According to DFT-PBE, HfZrNb₂N₄ (Pmm2, orthorhombic) (1 + 1 superlattice) has a volume of 11.3 Å³ per atom. At the DFT-PBEsol level, CrMoNi6 (Pmm2) (1 + 1 superlattice) shows a density of states within about 0.4 eV of the Fermi level of 1.081 states/eV per atom, a spin polarisation near the Fermi level of 21.57 % and a largest spin moment on one atom of 1.575 μB. At the PET-OMat-S (machine-learned potential) level, CoNiSi₂Ge₂ (P4mm, tetragonal) (1 + 1 superlattice) shows a volume of 14.1 Å³ per atom. According to DFT-r2SCAN, BaSrTi₂O₆ (Pmma, orthorhombic) (2 + 2 superlattice) (remark: doubtful) has a hole mass (harmonic mean over directions) of 1.190 m_e.